{"formula": "amorphous InGaZnO₄ quenched at 3 K/ps", "case": "In atom (bonded to 6 O at 2.08 to 2.34 Å), undefected host, quenched structure no. 7", "xc": "LAK on r2SCAN geometries", "remark": "such values missed their lab check, which had only other elements; a learned potential made the glass", "quadrupole coupling constant C_Q of ¹¹⁵In [MHz]": -222}